1. Li8S3O [Pm-3m, cubic], (001) in-plane biaxial strain of +1.5%: PBEsol+D3(BJ) energy relative to the unstrained cell 2.166 meV/atom, mean in-plane stress, positive in tension 1.800 GPa
2. rubidium graphite [P6/mmm, hexagonal], (0001) in-plane biaxial strain of +1%: PET-MAD-S 1.6 (machine-learned potential) energy relative to the unstrained cell 4.416 meV/atom, mean in-plane stress, positive in tension 5.163 GPa
3. marcasite-type iron diselenide, -1.5% [001] uniaxial strain: DFT (PBE) (remark: doubtful) energy relative to the unstrained cell 2.434 meV/atom, uniaxial stress, positive in tension -3.017 GPa
4. gamma titanium monoaluminide, +2% [100] uniaxial strain, lateral dimensions fixed: MACE-MPA-0 (machine-learned potential) energy relative to the unstrained cell 4.373 meV/atom, uniaxial stress, positive in tension 4.215 GPa
5. 4H-carborundum, -1.5% biaxial strain in (10-10), no Poisson relaxation: DFT (PBEsol) (remark: doubtful) energy relative to the unstrained cell 9.581 meV/atom
6. CaSrO4 [I422, tetragonal], +1.5% [001] uniaxial strain: CHGNet 0.3.0 (machine-learned potential) energy relative to the unstrained cell 1.478 meV/atom, uniaxial stress, positive in tension 2.456 GPa
7. HgZnTe2 [R3m, rhombohedral], (11-20) in-plane biaxial strain of +2.4%: MACE-MPA-0 (machine-learned potential) energy relative to the unstrained cell 8.430 meV/atom, mean in-plane stress, positive in tension 1.655 GPa
8. EuAgBi [P63/mmc, hexagonal], (0001) in-plane biaxial strain of +3%: PET-OMat-S (machine-learned potential) energy relative to the unstrained cell 15.48 meV/atom, mean in-plane stress, positive in tension 2.729 GPa